Computed values

We ran r²SCAN on BaCu2P4 [Fddd] and found that its absorptive part of the interband relative permittivity at 3 eV is 13 and its absorptive part of the interband relative permittivity at 5 eV is 8.8.

We ran r²SCAN on Nb1 Pt9 Y2 [P4/mmm] and found that its absorptive part of the interband relative permittivity at 0.5 eV is 12, its absorptive part of the interband relative permittivity at 0.75 eV is 13, its absorptive part of the interband relative permittivity at 1 eV is 25, its absorptive part of the interband relative permittivity at 1.25 eV is 30, its absorptive part of the interband relative permittivity at 1.5 eV is 27 and its absorptive part of the interband relative permittivity at 2 eV is 38.

We ran r²SCAN on Ga3Bi [P63/mmc] and found that its absorptive part of the interband relative permittivity at 3 eV is 13 and its absorptive part of the interband relative permittivity at 5 eV is 2.4.

We ran r²SCAN on Ca1 Pd2 Si1 [Pnma] and found that its absorptive part of the interband relative permittivity at 3 eV is 9.6 and its absorptive part of the interband relative permittivity at 5 eV is 4.9.

When Al1 Y1 Zr2 [Cmcm] is calculated with r²SCAN, the absorptive part of the interband relative permittivity at 3 eV is 12 and the absorptive part of the interband relative permittivity at 5 eV is 6.0.

We ran r²SCAN on Ca1 Ir3 Si2 [P6/mmm] and found that its absorptive part of the interband relative permittivity at 0.5 eV is 22, its absorptive part of the interband relative permittivity at 0.75 eV is 19, its absorptive part of the interband relative permittivity at 1 eV is 31, its absorptive part of the interband relative permittivity at 1.25 eV is 20, its absorptive part of the interband relative permittivity at 1.5 eV is 13 and its absorptive part of the interband relative permittivity at 2 eV is 9.8.

We ran r²SCAN on Ge5 La5 Pt2 [C2/m] and found that its absorptive part of the interband relative permittivity at 0.5 eV is 41, its absorptive part of the interband relative permittivity at 0.75 eV is 41, its absorptive part of the interband relative permittivity at 1 eV is 35, its absorptive part of the interband relative permittivity at 1.25 eV is 28, its absorptive part of the interband relative permittivity at 1.5 eV is 20 and its absorptive part of the interband relative permittivity at 2 eV is 15.

We ran r²SCAN on Ga1 Hf4 Ru5 [P4/mmm] and found that its absorptive part of the interband relative permittivity at 0.5 eV is 20, its absorptive part of the interband relative permittivity at 0.75 eV is 14, its absorptive part of the interband relative permittivity at 1 eV is 13, its absorptive part of the interband relative permittivity at 1.25 eV is 19, its absorptive part of the interband relative permittivity at 1.5 eV is 22 and its absorptive part of the interband relative permittivity at 2 eV is 20.